First-principles data

Q: What does HSE06+rVV10 on r2SCAN+rVV10 geometries give for lone Mo atom on a substrate-free h-BN monolayer with a four-atom hole left by taking out one B and its three nearest neighbours (adsorption minimum, periodically repeated 68-atom sheet)?
A: The absolute HOMO level on the vacuum scale, atom side is -4.42 eV and the LUMO energy relative to the vacuum level on the atom's side is -2.31 eV.

Task: estimate the r2SCAN+rVV10 result for one Ti atom on suspended single-layer 1H-WS2 containing one W vacancy (adsorption minimum, periodically repeated 80-atom sheet) (remark: the spin state depends on the k-mesh).
Answer: absolute HOMO level on the vacuum scale, atom side -5.82 eV and LUMO energy relative to the vacuum level on the atom's side -5.61 eV